{"formula": "CaOF", "sg": "C2/m, no. 12", "xc": "DFT (PBEsol)", "bulk modulus [GPa]": 93}
{"formula": "Cs3Li3P2", "sg": "R-3m, no. 166", "xc": "BLYP", "formation energy [eV/atom]": -0.5}
{"formula": "NaBeP", "sg": "P4/nmm, no. 129", "xc": "PET-OMat-S+D3(BJ) (machine-learned potential)", "shear modulus (Hill average) [GPa]": 41.38, "Young's modulus (Hill average) [GPa]": 100.2, "elastic constant C11 [GPa]": 139.1, "elastic constant C12 [GPa]": 19.23, "elastic constant C13 [GPa]": 30.24, "elastic constant C33 [GPa]": 89.91}
{"formula": "wurtzite ZnTe", "sg": "P63mc", "case": "-2.4% biaxial strain in the (10-10) plane", "xc": "DFT (r2SCAN)", "static dielectric constant": 10, "expt.": "unstrained ZnTe (sphalerite, F-43m): static permittivity = 9.67"}
{"formula": "ZrMo2O8", "sg": "C2/c", "case": "+2% uniaxial strain along [100]", "xc": "hybrid DFT (HSE06)", "theoretical smallest direct gap [eV]": 4.450}
{"formula": "SnPt2Se6", "sg": "P-3m1, no. 164", "case": "at 8 GPa", "xc": "r²SCAN+D3(BJ)", "lowest optical phonon at the zone centre (negative if imaginary) [cm⁻¹]": 44.71}
{"formula": "NbRuBi", "sg": "F-43m, no. 216", "xc": "DFT (PBEsol)", "formation energy [eV/atom]": 0.0}
{"formula": "Pb3S2BrCl", "sg": "Cm", "xc": "DFT (PBEsol)", "formation energy [eV/atom]": -0.8}